DFT results

[vdW-DF2] rhombohedral VS2H [#160]: onset of strong absorption (10 per μm) = 1.881 eV, reflectance at 589 nm = 54.94 %, refractive index at 589 nm = 5.837, extinction coefficient at 589 nm = 2.250, refractive index at 193 nm = 0.861, extinction coefficient at 193 nm = 1.511
[r2SCAN] monoclinic Li5AgO4 [#12]: onset of strong absorption (10 per μm) = 2.317 eV, reflectance at 589 nm = 21.98 %, refractive index at 589 nm = 2.763, extinction coefficient at 589 nm = 0.079, refractive index at 193 nm = 1.486, extinction coefficient at 193 nm = 0.822
[LC-ωPBE] Mg8N4H3F [R-3m]: onset of strong absorption (10 per μm) = 8.690 eV, reflectance at 589 nm = 6.995 %, refractive index at 589 nm = 1.719, extinction coefficient at 589 nm = 0.000, refractive index at 193 nm = 1.903, extinction coefficient at 193 nm = 0.000
[PBEsol] monoclinic CsHg2TlTe2Se2 [#5]: onset of strong absorption (10 per μm) = 1.610 eV, refractive index at 193 nm = 1.399, extinction coefficient at 193 nm = 1.601
[TPSS] monoclinic Ga2S3: onset of strong absorption (10 per μm) = 3.339 eV, reflectance at 589 nm = 21.73 %, refractive index at 589 nm = 2.746, extinction coefficient at 589 nm = 0.030, refractive index at 193 nm = 2.360, extinction coefficient at 193 nm = 1.906
[r2SCAN] monoclinic Al2TaNbO8 [#3]: onset of strong absorption (10 per μm) = 4.246 eV, reflectance at 589 nm = 14.68 %, refractive index at 589 nm = 2.242, extinction coefficient at 589 nm = 0.000, refractive index at 193 nm = 1.938, extinction coefficient at 193 nm = 1.223
[r2SCAN] monoclinic Zn6TeSe5 [#5]: onset of strong absorption (10 per μm) = 2.923 eV, reflectance at 589 nm = 28.89 %, refractive index at 589 nm = 3.319, extinction coefficient at 589 nm = 0.133, refractive index at 193 nm = 1.703, extinction coefficient at 193 nm = 2.321
[HLE16] tetragonal RbTl2TaSe4 [#121]: onset of strong absorption (10 per μm) = 2.678 eV, reflectance at 589 nm = 20.78 %, refractive index at 589 nm = 2.675, extinction coefficient at 589 nm = 0.000, refractive index at 193 nm = 1.637, extinction coefficient at 193 nm = 1.999
[r2SCAN] tetragonal LiAg2PSe4 [#121]: onset of strong absorption (10 per μm) = 2.041 eV, reflectance at 589 nm = 28.00 %, refractive index at 589 nm = 3.137, extinction coefficient at 589 nm = 0.558, refractive index at 193 nm = 1.959, extinction coefficient at 193 nm = 1.080
[HSE06] trigonal Yb2O2S [#164]: onset of strong absorption (10 per μm) = 5.785 eV, reflectance at 589 nm = 13.39 %, refractive index at 589 nm = 2.154, extinction coefficient at 589 nm = 0.000, refractive index at 193 nm = 2.816, extinction coefficient at 193 nm = 0.728
[HSE06] TlCrBF6 [P1] (remark: doubtful: the result may have an error that comes from the set-up or the analysis): onset of strong absorption (10 per μm) = 6.457 eV
[AK13] monoclinic Mg3Cd2BeS3Te3 [#8]: onset of strong absorption (10 per μm) = 4.107 eV, reflectance at 589 nm = 14.44 %, refractive index at 589 nm = 2.226, extinction coefficient at 589 nm = 0.000, refractive index at 193 nm = 2.485, extinction coefficient at 193 nm = 1.714